{"compound": "bare Si(100) in the p(2×2) buckled-dimer reconstruction", "system": "C atom (bonded to 3 H and B; one of 3 alike) of intact adsorbed BMe3, coverage 0.85 per nm²", "method": "r²SCAN+rVV10", "remark": "at best metastable, as a reacted form is lower", "d_min(C–H) [Å]": 1.09, "distance from C to its farthest bonded H neighbor [Å]": 1.10, "interatomic distance between bonded C and B atoms [Å]": 1.61, "Δz above the uppermost heavy atom of the adsorbate-free surface [Å]": 2.5}
{"compound": "aqueous [As(C2H4NO2)(OH)5]⁻", "system": "octahedral, singlet, ligand bound by 1 amine N; ligand, in any protonation state: glycinate", "method": "ωB97M-V/SMD//B3LYP-D4 with 12 explicit outer waters", "intrinsic atomic orbital charge summed over the explicit outer waters [e]": -0.29}
{"compound": "h-BN", "space_group": "P6₃/mmc, hexagonal", "system": "Cd(B)", "method": "HSE", "remark": "this charge state isn't settled", "distance between Cd and its nearest neighbor N in the -2 charge state [Å]": 2.10, "off-centre displacement of the Cd atom at charge -2 [Å]": 1.08}
{"compound": "SiO2 on Si(001) under 1.5% biaxial tension", "system": "O atom (bonded to 2 Si at 1.62 Å with an angle of 148°; 5.5 Å into the amorphous SiO2 from the interface) in a stack", "method": "HSE06 ΔSCF", "remark": "atoms' shifts narrowly missed their lab check; one small model of the interface", "ΔEB(O 1s) referenced to the average line position inside the a-SiO₂ layer [eV]": 0.06}
{"compound": "HfO₂ (Pca2₁)", "system": "(001) film at 0% biaxial strain, uniform polarization reversal with the polar and spacer layers swapping roles", "method": "r²SCAN+rVV10", "remark": "not checked against measurements", "ferroelectric switching barrier [meV per formula unit]": 88.6, "half of the polarisation reversal 2P_s along the c-axis [μC/cm2]": 54.0}
{"compound": "wurtzite AlN with 8.33% In on the cation sublattice, the In atoms filling neighboring basal planes in turn", "system": "stress-free, Al44In4N48 cell", "method": "DFT-LDA", "remark": "not checked against measurements", "a [Å]": 3.120, "lattice constant c [Å]": 5.016}
{"compound": "CH₂ adsorption complex on clean W(110)", "system": "coverage 0.88 per nm², intact", "method": "vdW-DF2", "shortest bond from adsorbate C to surface W [Å]": 2.27}
{"compound": "single H₂S molecule on freestanding graphene with a pore formed by removing one six-carbon ring and capping each of the 6 edge atoms with one H", "system": "in its physisorption well", "method": "r²SCAN+rVV10", "distance between the center of mass and the sheet midplane [Å]": 2.50, "centre-of-mass distance from the centre of the defect measured parallel to the sheet [Å]": 0.23, "angle between the line from the molecule's S to the mean of its H and the normal that points away from the sheet [degrees]": 92, "Bader net charge Q_mol on the molecule [e]": 0.03, "shortest distance from the molecule's H to the sheet's H [Å]": 2.64, "distance between the closest pair of molecule H and sheet C atoms [Å]": 2.93}
{"compound": "Ti(N(CH3)2) adsorbed on Al-terminated Al3Ti(110)", "method": "optB88-vdW//rev-vdW-DF2", "remark": "the same calculation in rev-vdW-DF2 missed its lab check; the program warned about an electronic state", "energy of formation from Ti(s), CH₄(g), NH₃(g) and H₂(g) [eV]": 1.05}
{"compound": "initially clean Pt(110) after adsorption of 1.1 Cl atoms per nm²", "system": "reaction 1/2 Cl2(g) → Cl(surface), 0.87 nm² cell", "method": "r²SCAN+rVV10", "remark": "this method missed its lab check; its electronic state is in doubt; r2SCAN+rVV10's magnetism here may be an artefact", "avg. reaction energy, zero to current coverage [eV]": -2.16}
{"compound": "WSi₂", "space_group": "I4/mmm, tetragonal", "system": "vacancy-mediated titanium diffusion, on W's site, paired with a vacancy of W", "method": "r²SCAN", "remark": "not checked against measurements; an upper bound; activation energies built on it missed their lab check", "activation energy for migration within the (001) plane [eV]": 6.94, "highest saddle-point energy for solute jumps, relative to the most stable solute–vacancy pair [eV]": 5.29}
{"compound": "NH₂/NH-terminated amorphous Si₃N₄ (4.3 NH₂/nm², 4.3 NH/nm²)", "system": "reaction RuO4 → RuO4* (in which the surface's Si-N bond parts) at a full inhibitor layer of HCOOH (bound by HCOOH + NH2* → CHO2* + NH3; 4.3 per nm²), less one molecule per cell,, 1.16 nm² cell", "method": "r²SCAN+rVV10", "remark": "not checked against measurements; its edge-sharing tetrahedra may be unusually reactive; one patch of a glass that a learned potential made; other bonds change too; the slab has a lower form", "adsorbed-product state energy with respect to the isolated reactants [eV]": 0.30}
{"compound": "the gas-phase reaction [Cu(NMe2)]2 → 2 Cu(NMe2)", "method": "ωB97M(2)//PBE0-D3(BJ)", "remark": "not checked against measurements", "ΔH_diss(298 K) [kJ mol⁻¹]": 271.0}
{"compound": "S substituting for Al at the coincidence interface of Al-terminated θ-CuAl2(001) with Ti(0001)", "system": "one solute atom per 1.08 nm², matched at 3:15 surface cells, rotated by 15°, Ti strained by 0.1% and -3.6%", "method": "r²SCAN", "remark": "this method missed its lab check; an idealized interface, with no sites tried inside the Ti; the partner has distorted; a lower, rearranged form isn't counted; the host has moments that may be an artifact; the interface was relaxed in a higher electronic state; the conductor would break within itself first", "Rice-Wang change in work of separation per solute atom, solute on the Ti fracture surface (negative if embrittling) [eV]": -1.98, "W_sep(segregated) − W_sep(clean), solute on the Ti free surface [J/m2]": -0.29}
{"compound": "amorphous SiO2 with 4.1 OH per nm²", "system": "band of the C-C stretch of CH3 bonded to C (mixed with the wag of CH2 bonded to C and Si; one mode per cell) at the reacting site after the step O-H* + Si(nPr)Cl3 → O-Si(nPr)Cl2* + HCl, 1.5 nm² cell", "method": "GGA-PBEsol", "remark": "not checked against measurements; one small patch, and a learned potential made the glass; the product may have lower forms; rough, from few k-points", "in-plane infrared intensity Ix + Iy per cell [km/mol]": 8.8}
{"compound": "a-Ga-Zn-O (cation ratio Ga:Zn = 5:1)", "system": "H atom (neighbours Zn at 1.83 Å (which has 4 O); nearest O at 2.27 and 2.40 Å) with the most spin in its sphere at interstitial H (charge 0; as H on metal; nearest metals Zn at 1.8 Å, Zn at 2.3 Å, Ga at 2.5 Å, Ga at 2.9 Å and Ga at 3.1 Å)", "method": "HSE06 on r²SCAN geometries", "remark": "a learned potential made the glass; this form is never the stable one in HSE06", "one-third of the trace of the ¹H hyperfine tensor [MHz]": 1200, "¹H HFCC (smallest-magnitude principal component) [MHz]": 1196, "¹H hyperfine interaction along the principal axis of second-strongest coupling [MHz]": 1200, "¹H hyperfine coupling tensor principal component (largest in magnitude) [MHz]": 1203}
{"compound": "bare Ru(0001)", "system": "C atom (bonded to H, O and 2 C) of intact adsorbed iPrOH, coverage 0.99 per nm²", "method": "PBEsol ΔSCF on r²SCAN+rVV10 geometries", "binding energy Eb of the carbon 1s level with respect to the Fermi energy after calibration to one experimental line [eV]": 286.19}
{"compound": "Hf₀.₅Zr₀.₅O₂ on SiO₂ (both amorphous)", "system": "Hf atom (bonded to 5 O at 1.98 to 2.14 Å; 0.9 Å into the amorphous Hf0.5Zr0.5O2 from the interface) in a stack", "method": "HSE", "remark": "one small model of the interface", "IAO partial charge on Hf in the ground state [e]": 1.61}
{"compound": "reaction Al(C2H5)3* → Al(C2H5)2* + C2H5* on Al/Ni-terminated NiAl(110) precovered with 5.3 C2H5 per nm²", "system": "0.94 nm² cell", "method": "r²SCAN+rVV10//rev-vdW-DF2", "remark": "the same calculation in rev-vdW-DF2 missed its lab check on clean surfaces' barriers; counts from the reactant's rearranged layer; the top may be too high, as its layer is in a higher form than the reactant's", "transition-state energy relative to the gas-phase reactant [eV]": 0.88}
{"compound": "TiSi₂", "space_group": "Fddd, orthorhombic", "system": "C54 structure, axes b < a < c, in biaxial tension in (100), equal strains in the plane, free along its normal", "method": "r²SCAN", "remark": "past the first instability in r2SCAN", "stiffness of the softest long-wavelength acoustic mode at 10% biaxial strain [GPa]": -194.8, "stiffness of the softest long-wavelength acoustic mode at 12% biaxial strain [GPa]": -8.6}
{"compound": "single Bi atom on freestanding pristine monolayer PtSe₂ in the 1T phase", "system": "at the transition state for passing through", "method": "r²SCAN+rVV10", "E_def of the sheet [eV]": 6.40}
{"compound": "bilayer of WSSe (Se-W-S from the bottom) on MoSSe (Se-Mo-S from the bottom) in AbA BaB stacking", "system": "sites lettered from the bottom, anions in capitals, strained to a common lattice", "method": "rev-vdW-DF2", "remark": "not checked against measurements", "calculated band-gap energy [eV]": 0.77}
{"compound": "gaseous bis(1-dimethylamino-2-methyl-2-propoxo)germanium (Ge(dmamp)2)", "system": "Ge atom (bonded to 2 O and N), isolated molecule", "method": "RPBE ΔSCF on r²SCAN+rVV10 geometries", "remark": "a 3p hole stands in for the 3d one", "Ge 3d5/2 BE (vs. E_vac, one-point calibration to experiment) [eV]": 34.68, "ΔBE(Ge 3d5/2) vs. gas-phase GeH₄ (reference Ge bonded to 4 H) [eV]": -2.17}
{"compound": "alpha-Al₂O₃", "system": "Ir(Al), net spin 2 μB at charge -2 and 1 μB at charge -3", "method": "r²SCAN", "remark": "one charge is never the lowest (negative U); the spin is unsure; this method missed its lab check", "ε(3-/2-) − Ev [eV]": 6.12, "Ec − ε(3-/2-) [eV]": 1.03}
{"compound": "individual Ir ad-atom on Ir(111) whose topmost layer has one in four atoms replaced by Mg", "method": "RPBE", "remark": "the same calculation in r2SCAN+rVV10 missed its lab check on metal adatoms; the added element's arrangement is assumed", "Ead, free-atom reference (negative for exothermic adsorption) [eV]": -5.465}
{"compound": "added lanthanum atom in amorphous SiOₓ at x = 1.5", "system": "charge +1, Fermi level at mid-gap, mean over cells' lowest sites", "method": "r²SCAN", "remark": "not checked against measurements; the glass is a bond-switching model", "solution energy referenced to bulk La [eV]": -0.67, "E_sol (ref. free La atom) [eV]": -4.60}
{"compound": "a free-standing (211) film of 4 cation layers cut from antipolar orthorhombic (Pbca) Hf0.5Zr0.5O2", "system": "indexed on a 10.0 × 5.2 × 5.1 Å cell, Hf and Zr in alternate planes, bare", "method": "PBEsol in Quantum ESPRESSO on r²SCAN+rVV10 geometries", "remark": "not checked against measurements", "surface energy (mean of both faces) [J/m2]": 1.26}
{"compound": "free-standing ZrO₂ slab (parent phase: tetragonal P42/nmc, orientation: (110), cation layers: 4)", "system": "indexed on a 3.6 × 3.6 × 5.2 Å cell, with 2 H2O taken up on each face per 26 Å² cell", "method": "one-shot HSE06 on r²SCAN+rVV10 orbitals and geometries", "remark": "not checked against measurements; the bare film was held to its symmetry; sensitive to the arrangement of H", "shift in bulk-based ionization potential from the bare-slab value (averaged over both surfaces) [eV]": -2.20}
{"compound": "gas-phase reaction Hf(CH3CH(CH3)O)4 + SiH3OH → Hf(CH3CH(CH3)O)3(OSiH3) + CH3CH(CH3)OH", "system": "second reactant: a molecular model of a lone silanol, in its smallest model; surface modeled: silica", "method": "transition-state theory with Eckart tunneling on PBE0-D3(BJ)//ωB97X-D3(BJ)", "remark": "not checked against measurements; overstated, as the saddle lies below the reactants", "log10 k at 100 °C (high-pressure limit, k in cm³ molecule⁻¹ s⁻¹)": -11.8, "log10 k at 200 °C (high-pressure limit, k in cm³ molecule⁻¹ s⁻¹)": -12.9, "log10 k at 300 °C (high-pressure limit, k in cm³ molecule⁻¹ s⁻¹)": -13.6, "log10 k at 400 °C (high-pressure limit, k in cm³ molecule⁻¹ s⁻¹)": -14.1}
{"compound": "pre-reaction complex of the gas-phase protolysis GaF₃ + HCOOH → Ga(HCOO)F₂ + HF", "system": "singlet", "method": "ωB97X-D3(BJ)", "r(Ga–F) of the scissile bond [Å]": 1.82, "Ga-F Mayer bond order (bond broken by the reaction)": 0.76, "r(H–O) of the scissile bond [Å]": 1.02, "H-O Mayer bond order (bond broken by the reaction)": 0.83, "gallium–oxygen distance for the bond that the reaction forms [Å]": 1.97, "MBO of the Ga–O bond that forms in the reaction": 0.54}
{"compound": "SiO2 on relaxed Si0.75Ge0.25(001)", "system": "Si atom (bonded to 1 O at 1.67 Å, 2 Si at 2.36 to 2.37 Å and 1 Ge at 2.40 Å; 1.0 Å into the Si0.75Ge0.25 from the interface) in a stack", "method": "PBEsol ΔSCF on HSE06 geometries", "remark": "atoms' shifts narrowly missed their lab check; one small model of the interface; the alloy is an ordered stand-in; the frozen core made Si's shifts 12% too large in test molecules", "Si 2p binding energy shift relative to the average inside the Si₀.₇₅Ge₀.₂₅ layer [eV]": 0.83, "initial-state Si 2p binding-energy shift with respect to the average line position in the Si₀.₇₅Ge₀.₂₅ interior [eV]": 0.48, "final-state contribution to the Si 2p core-level shift relative to the mean line inside the Si₀.₇₅Ge₀.₂₅ [eV]": 0.35}
{"compound": "Nb₃Al", "space_group": "Pm3̄n, cubic", "system": "Clᵢ", "method": "RPBE + defect scattering theory", "remark": "not checked against measurements; the lattice has imaginary phonons in one or more functionals; may not be converged with the cell's size; a host atom left its site as it relaxed; may depend on the cell's size; another form has nearly the same energy", "specific residual resistivity (dilute limit) [μΩ cm per at.%]": 58.0}